Within PBEsol, the (110) half-Heusler YbPdBi surface (11.7 Å slab) is found to have a surface energy σ of 0.96 J/m².
Within PBEsol, the sodium lithium neptunium oxide NaLi3NpO5 (Cm, No. 8) is found to have a bulk modulus K of 64 GPa.
Within r2SCAN+D3(BJ), a tellurium-on-bromine substitution in AuSe6Br2 (P-1, No. 2) (1 out of 6) is found to have an energy of substitution of 0.78 eV.
Within r2SCAN+D3(BJ)-ATM, a neutral titanium antisite on the niobium site (6-fold site) in zinc titanium niobium oxide ZnTiNb2O8 (P2, No. 3) (24 atoms per supercell) is found to have a total spin magnetic moment of the cell of 1 Bohr magnetons and a highest spin moment of any atom of 0.444 Bohr magnetons.
Within r2SCAN, the (100) surface plane of Fe-Pd-Zn compound FePd6Zn5 (C2/m, No. 12) (6.5 Å slab) is found to have a work function of 4.68 eV.
A tantalum-on-palladium substitution in Ti-Pd compound TiPd2 (I4/mmm, No. 139) (1 out of 18) was studied in r2SCAN, where its a equals 3.226 Å, its lattice parameter c equals 8.876 Å, its mean dopant–neighbour distance over the 14 closest atoms equals 2.900 Å and its lattice volume change on a per-atom basis equals 1.136 %.
The (001) surface plane of Pd-Ni-Cu compound PdNi4Cu4 (I4/mmm, No. 139) (5.3 Å slab) was studied in HSEsol, where its density of states N(E) averaged over approximately EF ± 0.2 eV equals 0.232 states/eV per atom, its spin polarization around the Fermi energy equals -2.04 % and its highest spin moment of any atom equals 0.983 Bohr magnetons.
Within r2SCAN, a (100)-oriented film of cadmium mercury telluride Cd2HgTe3 (~14 Å thick ({11-20} of the parent hexagonal lattice), outermost Te replaced by Se) is found to have a valence band maximum below the vacuum level of 5.55 eV.
Within HLE17, the (10-10) surface plane of Hf-Ti-Al compound Hf2TiAl3 (P63/mmc, No. 194) (4.6 Å slab) is found to have a work function of 4.43 eV.
Within HSE06, the Ru-Rh-Co-Al compound RuRhCoAl3 (P4mm, No. 99) is found to have a density of states N(E) averaged over approximately EF ± 0.4 eV of 0.207 states/eV per atom.
the (100) In5N2PAs2 surface (Imm2, No. 44) (5.9 Å slab) was studied in HSE06 (remark: doubtful: it includes the strain energy of another functional's geometry), where its surface energy σ equals 0.65 J/m².
InGa3Al2N4P2 (C2) was studied in SevenNet-l3i5 (machine-learned potential), where its bulk modulus K equals 109 GPa.